Simulation summary

MgSnF4 in C2 by HSE06 hybrid DFT => calculated lowest direct bandgap 4.49 eV, calculated band gap with SOC 4.42 eV, calculated direct band gap with SOC 4.46 eV
C10H16O2 in Cc by HSE06 hybrid DFT => calculated lowest direct bandgap 5.34 eV, calculated band gap with SOC 5.29 eV